## reaction MoCp2Cl2* → Mo(cyclo[CCHCHCHCH])CpCl2* + H* on Mo(110) precovered with 5.7 CH3 per nm², 1.75 nm² cell
optB88-vdW//rev-vdW-DF2 results
remark: the same calculation in rev-vdW-DF2 missed its lab check on clean surfaces' barriers
TS energy shift, covered minus clean surface, gas-referenced: 1.41 eV

## the reaction Ir(hfac)(CO)2* + O* → Ir(CF3C(O)CC(CF3)O)(CO)2* + OH* on Ir(211) precovered with 5.5 O per nm², 1.82 nm² cell, hfac: hexafluoroacetylacetonate
optB88-vdW//rev-vdW-DF2 results
remark: the same calculation in rev-vdW-DF2 missed its lab check on clean surfaces' barriers; the layer rearranges into a higher form than its reference, and a lower one may exist; the search may have missed a lower arrangement of the layer; the clean surface's cell may differ in width
TS energy shift, covered minus clean surface, gas-referenced: 2.17 eV

## the reaction (CH3)2NNH2* → N(CH3)2* + NH2* on Ru(0001) precovered with 3.1 Me-amd per nm², 1.59 nm² cell, Me-amd: N,N'-dimethylacetamidinate
RPBE//rev-vdW-DF2 results
remark: the barrier may be too high, as the path starts above the reactants' lowest state; the clean surface's cell may differ in width
TS energy shift, covered minus clean surface, gas-referenced: 3.19 eV

## reaction Cu(hfac)(vtms)* → Cu(vtms)* + hfac* on Al-terminated θ-CuAl2(001) precovered with 1.6 hfac per nm², 1.83 nm² cell, hfac: hexafluoroacetylacetonate, vtms: vinyltrimethylsilane, SiC5H12
RPBE//rev-vdW-DF2 results
remark: the layer rearranges into a higher form than its reference, and a lower one may exist; it binds differently on the clean surface
TS energy shift, covered minus clean surface, gas-referenced: 2.47 eV

## the reaction Co(acac)2* → Co(CH3C(O)CHC(CH2)O)(acac)* + H* on Si-terminated CoSi2(111) precovered with 5.4 Cl per nm², 1.49 nm² cell, acac: acetylacetonate
rev-vdW-DF2 results
remark: this method missed its lab check on clean surfaces' barriers; it binds differently on the clean surface
TS energy shift, covered minus clean surface, gas-referenced: -0.16 eV

## the reaction SiH2I2* → SiH2I* + I* on Si-terminated C54-TiSi2(111) precovered with 5.9 I per nm², 1.36 nm² cell
RPBE//rev-vdW-DF2 results
remark: the layer has a lower arrangement that the search missed; the surface itself rearranges; the clean surface was searched harder than the layer; it binds differently on the clean surface
TS energy shift, covered minus clean surface, gas-referenced: 2.03 eV

## the reaction SiH3N(CH3)2* → SiH2N(CH3)2* + H* on Co/Si-terminated CoSi(100) precovered with 2.6 acac per nm², 1.56 nm² cell, acac: acetylacetonate
optB88-vdW//rev-vdW-DF2 results
remark: the same calculation in rev-vdW-DF2 missed its lab check on clean surfaces' barriers; it binds differently on the clean surface; the clean surface's cell may differ in width
TS energy shift, covered minus clean surface, gas-referenced: 1.56 eV

## H2O* → OH* + H* on Rh(111) at an hfac precoverage of 1.3 nm⁻², 1.57 nm² cell, hfac: hexafluoroacetylacetonate
r2SCAN+rVV10//rev-vdW-DF2 results
remark: the same calculation in rev-vdW-DF2 missed its lab check on clean surfaces' barriers; the slab's lower magnetic state isn't used; the clean surface's cell may differ in width
TS energy shift, covered minus clean surface, gas-referenced: -0.19 eV